DFT results

crystal & space group & method & lowest zone-center optical phonon frequency (negative if imaginary) [cm-1] & mean electronic dielectric constant ε$_{∞}$ & direction-averaged n(0) & lab value \\
\hline
BaMgF4 & Cmcm & DFT-PBEsol & -85.51 & 2.385 & 1.544 & BaMgF4 (Cmc21): refractive index 1.458 (at 1060 nm, middle principal value) \\